DFT results

Within B3LYP-D4/C-PCM, the aqueous cleavage of the Si-O bond of Si(OH)2-O in the ring Si(OH)2O(SiH2O)3 (a cluster model of SiO2) by water (helped by H3PO4) (3 additional explicit water molecules, 1 M etchant, associative mechanism) (remark: this method missed its lab check) is found to have a ΔG at 25 °C from the lower to the upper of the two points defining the ωB97M-V barrier of 91.2 kJ/mol.

Within B3LYP-D4/C-PCM, the aqueous cleavage of the Si-F bond of Si(SiH3)3-F (a cluster model of silicon after a halogen's etch) by OH⁻ (6 further explicit waters, etchant at 1 mol/L, associative path) (remark: this method missed its lab check; rough, as its top isn't a saddle) is found to have a ΔG at 25 °C from the lower to the upper of the two points defining the ωB97M-V barrier of 25.6 kJ/mol.

Within B3LYP-D4/C-PCM, the aqueous cleavage of the Ga-P bond of Ga(OH)2(H2O)-PH2 (a cluster model of GaP) by OH⁻ (4 further explicit waters, etchant at 1 mol/L, hydrolysis) (remark: this method missed its lab check; the vibrations don't confirm a saddle; the metal has fewer neighbors than in many solids, so may react far more easily than its film; the metal may hold too few waters; ωB97M-V's barriers on metals are below measured ones) is found to have a ΔG at 25 °C from the lower to the upper of the two points defining the ωB97M-V barrier of 102.5 kJ/mol.

cleavage of the Si–O bond of Si(CH₃)(OH)₂–OSiH₃, a molecular model of a low-κ organosilicate dielectric, by HF together with HCl in water (associative mechanism, 3 additional explicit waters, preformed etchant complex at 1 mol/L) was studied in B3LYP-D4/C-PCM (remark: this method missed its lab check), where its ΔG at 25 °C from the lower to the upper of the two points defining the ωB97M-V barrier equals 66.2 kJ/mol.

Within B3LYP-D4/C-PCM, aqueous Si-N acid hydrolysis of Si(NHSiH₃)₂(NH₂)-NHSiH₃ (SiN cluster model) with H₃O⁺ (3 additional explicit water molecules, 1 M etchant, associative mechanism) (remark: this method missed its lab check; ωB97M-V's Si-N barriers are far below those from measured etch rates) is found to have a ΔG at 25 °C from the lower to the upper of the two points defining the ωB97M-V barrier of 49.9 kJ/mol.

Within B3LYP-D4/C-PCM, the aqueous cleavage of the Ge-Si bond of GeH-Si at a corner of a ten-atom cage cut from silicon and capped with H, as on a (111) face, with Si elsewhere (a cluster model of SiGe) by F⁻ (3 additional explicit water molecules, 1 M etchant, direct pathway without adduct formation) (remark: this method missed its lab check; ωB97M-V's barriers for Ge and SiGe are far above those from measured etch rates) is found to have a ΔG at 25 °C from the lower to the upper of the two points defining the ωB97M-V barrier of 179.0 kJ/mol.

Within B3LYP-D4/C-PCM, aqueous-phase Si–C bond cleavage by H2O in Si(OH)₃-CH₂SiH₃ (SiC or SiCO cluster model) (associative route in pure H₂O, 4 explicit waters in addition to the reactants) (remark: this method missed its lab check) is found to have a ΔG at 25 °C from the lower to the upper of the two points defining the ωB97M-V barrier of 192.2 kJ/mol.

OH⁻ attack on Si(GeH₃)(SiH₃)(OH)–H (molecular model of SiGe) in water with rupture of the Si–H bond (3 additional explicit water molecules, 1 M etchant, associative mechanism) was studied in B3LYP-D4/C-PCM (remark: this method missed its lab check), where its ΔG at 25 °C from the lower to the upper of the two points defining the ωB97M-V barrier equals 67.3 kJ/mol.

Within B3LYP-D4/C-PCM, the Si-H cleavage reaction between F⁻(aq) and the Si(GeH₃)(OH)₂-H cluster model of SiGe (3 additional explicit water molecules, 1 M etchant, associative mechanism) (remark: this method missed its lab check) is found to have a ΔG at 25 °C from the lower to the upper of the two points defining the ωB97M-V barrier of 82.2 kJ/mol.

Si-Si bond cleavage in Si(SiH₃)₂(OH)-SiH₃ (a cluster model of silicon) by OH⁻ in aqueous solution (1 further explicit water, etchant at 1 mol/L, associative path) was studied in B3LYP-D4/C-PCM (remark: this method missed its lab check; with so few waters the separated reactants lie too high, so the etchant seems too reactive), where its ΔG at 25 °C from the lower to the upper of the two points defining the ωB97M-V barrier equals 69.4 kJ/mol.

the rupture of the Ge–H bond in GeH(GeH₃)₂-H (a cluster representing germanium) on reaction with OH⁻ in aqueous medium (2 additional explicit water molecules, 1 M etchant, associative mechanism) was studied in B3LYP-D4/C-PCM (remark: this method missed its lab check; rough, as its top isn't a saddle; ωB97M-V's barriers for Ge and SiGe are far above those from measured etch rates), where its ΔG at 25 °C from the lower to the upper of the two points defining the ωB97M-V barrier equals 127.5 kJ/mol.

the oxidation of the Ga–As bond in the GaAs cluster model Ga(OH)₂(H₂O)-AsH₂ by H₂O₂ in aqueous solution (1 M etchant, +3 explicit H2O, multi-step oxidation) was studied in B3LYP-D4/C-PCM (remark: this method missed its lab check; B3LYP-D4 and ωB97M-V disagree, so the saddle may be misplaced; the metal has fewer neighbors than in many solids, so may react far more easily than its film; the metal may hold too few waters; ωB97M-V's barriers on metals are below measured ones), where its ΔG at 25 °C from the lower to the upper of the two points defining the ωB97M-V barrier equals 86.2 kJ/mol.

Within B3LYP-D4/C-PCM, the aqueous oxidation of the Ge-Ge bond of Ge(GeH3)2(OH)-GeH3 (a cluster model of germanium) by HO2⁻ (3 further explicit waters, etchant at 1 mol/L, one-step oxidation) (remark: this method missed its lab check; ωB97M-V's barriers for Ge and SiGe are far above those from measured etch rates) is found to have a ΔG at 25 °C from the lower to the upper of the two points defining the ωB97M-V barrier of 70.7 kJ/mol.

Within B3LYP-D4/C-PCM, the oxidation of the Ge–Si bond in the SiGe cluster model Ge(SiH₃)(OH)₂-SiH₃ by H₂O₂ in aqueous solution (no further explicit waters, etchant at 1 mol/L, one-step oxidation) (remark: this method missed its lab check; B3LYP-D4 and ωB97M-V disagree, so the saddle may be misplaced; a lower path may exist; ωB97M-V's barriers for Ge and SiGe are far above those from measured etch rates) is found to have a ΔG at 25 °C from the lower to the upper of the two points defining the ωB97M-V barrier of 127.2 kJ/mol.

the aqueous cleavage of the Al-O bond of Al(OH)2(H2O)-OAl(OH)2(H2O) (a cluster model of Al2O3) by H3PO4 (3 further explicit waters, etchant at 1 mol/L, a path on which the metal first binds the new group) was studied in B3LYP-D4/C-PCM (remark: this method missed its lab check; the metal has fewer neighbors than in many solids, so may react far more easily than its film; the metal may hold too few waters; ωB97M-V's barriers on metals are below measured ones; forms with a further bridge, which can be much lower, were left out), where its ΔG at 25 °C from the lower to the upper of the two points defining the ωB97M-V barrier equals 47.3 kJ/mol.

Si-Si bond cleavage in Si(SiH₃)(OH)₂-SiH₃ (a cluster model of silicon) by H₂F₃⁻ in aqueous solution (3 additional explicit water molecules, 1 M etchant, associative mechanism) was studied in B3LYP-D4/C-PCM (remark: this method missed its lab check), where its ΔG at 25 °C from the lower to the upper of the two points defining the ωB97M-V barrier equals 71.3 kJ/mol.

the aqueous cleavage of the Ge-Si bond of Ge(SiH3)(OH)2-SiH3 (a cluster model of SiGe) by HF with acetic acid (3 further explicit waters, etchant at 1 mol/L, its parts already together, associative path) was studied in B3LYP-D4/C-PCM (remark: this method missed its lab check; ωB97M-V's barriers for Ge and SiGe are far above those from measured etch rates), where its ΔG at 25 °C from the lower to the upper of the two points defining the ωB97M-V barrier equals 156.9 kJ/mol.

the wet-etch step in which HF in water breaks the Nb-O bond of the Nb₂O₅ cluster model NbO(OH)₂-ONbO(OH)₂ (with 3 extra explicit water molecules and 1 M etchant, route where the new group first attaches to the metal) was studied in B3LYP-D4/C-PCM (remark: this method missed its lab check; a lower path may exist; the metal has fewer neighbors than in many solids, so may react far more easily than its film; the metal may hold too few waters; ωB97M-V's barriers on metals are below measured ones; forms with a further bridge, which can be much lower, were left out), where its ΔG at 25 °C from the lower to the upper of the two points defining the ωB97M-V barrier equals 84.9 kJ/mol.

Within B3LYP-D4/C-PCM, neutral aqueous hydrolysis of GeCl₂(OH)–OGeH₃ (a cluster mimicking GeO₂) at the Ge–O bond (associative route in pure H₂O, 3 explicit waters in addition to the reactants) (remark: this method missed its lab check) is found to have a ΔG at 25 °C from the lower to the upper of the two points defining the ωB97M-V barrier of 32.5 kJ/mol.

Within B3LYP-D4/C-PCM, the aqueous cleavage of the Si-O bond of SiF3-OSO2OH (a cluster model of SiO2 in sulfuric acid) by H3PO4 (3 further explicit waters, etchant at 1 mol/L, associative path) (remark: this method missed its lab check) is found to have a ΔG at 25 °C from the lower to the upper of the two points defining the ωB97M-V barrier of 33.6 kJ/mol.

HF/H₃O⁺-mediated cleavage of the Nb–N bond in aqueous solution (oxidised niobium nitride surface modelled as a NbO(OH)₂-NHNbO(OH)₂ cluster) (with 3 extra waters treated explicitly, 1 mol L⁻¹ preassembled etchant, metal first coordinates the incoming group) was studied in B3LYP-D4/C-PCM (remark: this method missed its lab check; the metal has fewer neighbors than in many solids, so may react far more easily than its film; the metal may hold too few waters; ωB97M-V's barriers on metals are below measured ones; forms with a further bridge, which can be much lower, were left out), where its ΔG at 25 °C from the lower to the upper of the two points defining the ωB97M-V barrier equals 36.6 kJ/mol.

Si–O bond rupture on acid hydrolysis of SiF₃-OH with H₃O⁺ in aqueous medium (3 additional explicit water molecules, 1 M etchant, associative mechanism) was studied in B3LYP-D4/C-PCM (remark: this method missed its lab check; probably too high, as the hydronium must stay beside the bond), where its ΔG at 25 °C from the lower to the upper of the two points defining the ωB97M-V barrier equals 61.4 kJ/mol.

Within B3LYP-D4/C-PCM, the wet-etch step in which HF in water breaks the Si-Ge bond of the SiGe cluster model SiH₃-GeH₃ (3 additional explicit water molecules, 1 M etchant, associative mechanism) (remark: this method missed its lab check; ωB97M-V's barriers for Ge and SiGe are far above those from measured etch rates) is found to have a ΔG at 25 °C from the lower to the upper of the two points defining the ωB97M-V barrier of 100.1 kJ/mol.

the oxidation of the Ge–Si bond in the SiGe cluster model Ge(GeH₃)(SiH₃)(OH)-SiH₃ by H₂O₂ in aqueous solution (1 M etchant, +3 explicit H2O, multi-step oxidation) was studied in B3LYP-D4/C-PCM (remark: this method missed its lab check; ωB97M-V's barriers for Ge and SiGe are far above those from measured etch rates), where its ΔG at 25 °C from the lower to the upper of the two points defining the ωB97M-V barrier equals 84.0 kJ/mol.

the aqueous cleavage of the Si-O bond of Si(NHSiH3)(OSiH3)(OH)-OSiH3 (a cluster model of silicon oxynitride) by HF2⁻ (3 further explicit waters, etchant at 1 mol/L, associative path) was studied in B3LYP-D4/C-PCM (remark: this method missed its lab check), where its ΔG at 25 °C from the lower to the upper of the two points defining the ωB97M-V barrier equals 55.2 kJ/mol.

Within B3LYP-D4/C-PCM, the aqueous cleavage of the Si-H bond of Si(SiH3)(NH2)(OH)-H (a cluster model of silicon with nitrogen) by water (associative route in pure H₂O, 3 explicit waters in addition to the reactants) (remark: this method missed its lab check; probably overstates the barrier, as another protonated group would leave first) is found to have a ΔG at 25 °C from the lower to the upper of the two points defining the ωB97M-V barrier of 78.9 kJ/mol.

the aqueous cleavage of the Si-O bond of Si(OH)3-OSi(OH)3 (a cluster model of SiO2) by HF2⁻ (2 further explicit waters, etchant at 1 mol/L, associative path) was studied in B3LYP-D4/C-PCM (remark: this method missed its lab check), where its ΔG at 25 °C from the lower to the upper of the two points defining the ωB97M-V barrier equals 55.9 kJ/mol.

the aqueous cleavage of the Si-O bond of Si(CH2NH2)(OH)2-OSiH3 (a cluster model of a low-k film or a silane's monolayer) by water (associative route in pure H₂O, 3 explicit waters in addition to the reactants) was studied in B3LYP-D4/C-PCM (remark: this method missed its lab check), where its ΔG at 25 °C from the lower to the upper of the two points defining the ωB97M-V barrier equals 66.0 kJ/mol.

the aqueous cleavage of the Si-H bond of Si(OSiH3)3-H (a cluster model of silicon's native oxide) by HF with acetic acid (associative mechanism, 3 additional explicit waters, preformed etchant complex at 1 mol/L) was studied in B3LYP-D4/C-PCM (remark: this method missed its lab check), where its ΔG at 25 °C from the lower to the upper of the two points defining the ωB97M-V barrier equals 99.6 kJ/mol.

the aqueous cleavage of the Si-O bond of Si(OH)F2-OSiH3 (a cluster model of SiO2) by HO2⁻ (keeping its O-O bond) (3 further explicit waters, etchant at 1 mol/L, associative path) was studied in B3LYP-D4/C-PCM (remark: this method missed its lab check), where its ΔG at 25 °C from the lower to the upper of the two points defining the ωB97M-V barrier equals 79.9 kJ/mol.

the H₂PO₄⁻-assisted reaction Si(OH)₂F-OSiH₃ + H2O (aq, Si-O cleavage, SiO₂ cluster model) (3 additional explicit water molecules, 1 M etchant, associative mechanism) was studied in B3LYP-D4/C-PCM (remark: this method missed its lab check), where its ΔG at 25 °C from the lower to the upper of the two points defining the ωB97M-V barrier equals 56.9 kJ/mol.

Within B3LYP-D4/C-PCM, the cleavage by aqueous H₃PO₄ of the Ge–N bond in a Ge(OH)₃-NH₂ cluster modeling the oxidized surface of germanium nitride (3 additional explicit water molecules, 1 M etchant, associative mechanism) (remark: this method missed its lab check) is found to have a ΔG at 25 °C from the lower to the upper of the two points defining the ωB97M-V barrier of 39.3 kJ/mol.